- Mg4HgO5 (C2/m): WC (remark: doubtful: it includes the strain energy of another functional's geometry) formation energy -2.20 eV/atom
- AuPt3 (I4/mmm): PET-MAD-S 1.6 (machine-learned potential) volume 15.8 Å³/atom
- Ti3NbN (Pm-3m): r2SCAN density of states within about 0.4 eV of the Fermi level 0.605 states/eV per atom
- trigonal Hf₂P₂Se (P3̄m1): QSGW computed band gap 0.57 eV
- rhombohedral ordered Hf₀.₅Zr₀.₅RhP (R3m): PBEsol (remark: without LO-TO splitting) highest zone-center phonon frequency 298 cm-1
- YCu3Al2 (Cmmm): r2SCAN lattice constant a 5.240 Å, lattice constant b 8.743 Å, lattice constant c 4.103 Å, density 5.893 g/cm³, mean distance to the nearest neighbour 2.589 Å
- hexagonal Ta₄Ni₃ (P6/mmm): LDA (remark: doubtful: it includes the strain energy of another functional's geometry) formation energy -0.22 eV/atom
- monoclinic ordered BeSn₀.₅Ge₀.₅PAs (C2): SG4 computed band gap 0.48 eV
- trigonal ordered La₃CuSi₀.₅Ge₀.₅Se₇ (P3), -3.6% uniaxial strain along [1-100]: r2SCAN lattice constant c 6.273 Å, density 5.884 g/cm³, mean distance to the nearest neighbour 2.486 Å, shortest distance from Ge to its first shell of neighbours 2.335 Å, longest distance from Ge to its first shell of neighbours 2.377 Å, mean transverse strain 1.146 %
- rhombohedral KAuH₂ (R3̄m): PBEsol formation energy -0.19 eV/atom
- tetragonal FrInO₂ (I4̄2d): r2SCAN (remark: without LO-TO splitting) highest zone-center phonon frequency 687 cm-1
- trigonal PbMn₂O₆ (P3̄1m): HSE06 (remark: not the ground state) computed band gap 1.87 eV
- tetragonal CaLa₂Ga₃ (P4/mmm): LDA formation energy -0.52 eV/atom
- HfPbGe2O8 (Cmm2): PET-MAD-S 1.6 (machine-learned potential) bulk modulus 205 GPa
- monoclinic Si₂S₃O (C2), +3% biaxial strain in the (010) plane: HSE12s lowest optical phonon at the zone centre (negative if imaginary) 96.52 cm⁻¹
- orthorhombic MgRuZn (Imma): r2SCAN volume 15.7 Å³/atom
- Na2CaHfTe4 (P2/m), -2.4% biaxial strain in the (001) plane: HISS+SOC computed band gap 0.69 eV
- monoclinic Lu₂NSeF (C2/m): r2SCAN volume 17.4 Å³/atom
- defect stannite ZnGa₂Se₄: N12 volume 23.7 Å³/atom
- MgZrCo4 (F-43m): LAK net magnetic moment 1.02 μB/atom
- rhombohedral ordered YIn₀.₅Al₀.₅S₃ (R3): PBEsol volume 21.8 Å³/atom
- triclinic ordered KSnTe₀.₅Se₂.₅ (P1): MACE-MPA-0 (machine-learned potential) shear modulus (Hill average) 5.71 GPa, Young's modulus (Hill average) 15.17 GPa, Poisson's ratio (Hill average) 0.329, longitudinal speed of sound in a polycrystal 2.363 km/s, transverse speed of sound in a polycrystal 1.193 km/s, elastic Debye temperature 122.1 K
- monoclinic Ta₃Nb₃As₃Sb₂P (C2): HSE06 volume 18.2 Å³/atom
- tetragonal Mg₂Y₂AgAu₃ (I4mm): PBEsol formation energy -0.62 eV/atom